Computed values

formula & space group & system & functional & remark & total reaction energy per atom removed [eV] \\
\hline
bulk crystalline AlF$_{3}$ & R-3c & etch reaction AlF3(s) + CH3SH(g) → AlF2(SCH3)(g) + HF(g) & HSE06-D3(BJ)//r2SCAN+rVV10 & only r2SCAN+rVV10 has a lab check's verdict & 3.77 \\
fluorinated α-Al$_{2}$O$_{3}$(0001) with 10.2×10¹⁴ F/cm² & - & reaction Al* + 3 F* + 3 HCl(g) → Al vacancy + AlCl3(g) + 3 HF(g) at a top Al atom (originally bonded to 3 F and 3 O), reconstructed surface, 1.37 nm² cell & RPBE//r2SCAN+rVV10 & r2SCAN+rVV10 missed its lab check on which materials etch; the starting site has a lower form; the surface has many rebuilt forms, and lower ones may exist & 3.46 \\